Calculated properties

According to transition-state theory on rev-vdW-DF2//r2SCAN+rVV10, the reaction Ru(tmm)(CO)3 → Ru(tmm)(CO)2* + CO (Ru(tmm)(CO)3 = tricarbonyl(trimethylenemethane)ruthenium) at a full inhibitor layer of butanoic acid (bound by nPrCOOH + OH* → C4H7O2* + H2O; 3.4 per nm²), less one molecule per cell, on amorphous SiO2 with 4.1 OH per nm² (1.45 nm² cell, gas at 10 Pa) (remark: not checked against measurements; an unconfirmed saddle; one patch of a glass that a learned potential made; the slab has a lower form; with estimated vibrations) has a common logarithm of the forward reaction rate coefficient (per second, from the adsorbed state) at 250 °C of -3.8.
At the transition-state theory on rev-vdW-DF2//r2SCAN+rVV10 level, the reaction N-H* + Mo(C6H6)2 → N-Mo(C6H6)(C6H6·H)* on β-Si3N4(0001) with 6.0 OH/nm² and 6.0 NH/nm² (1.50 nm² supercell, gas pressure 10 Pa) (remark: this method missed its lab check on sticking probabilities; a higher saddle may lie on the way; a lower path may exist; from a constrained structure, not a true saddle; its electronic state is in doubt; the path was followed in a higher electronic state; the saddle may be that of another motion; the slab has a lower form; with estimated vibrations) shows a common logarithm of the forward reaction rate coefficient (per second, from the adsorbed state) at 250 °C of -15.8.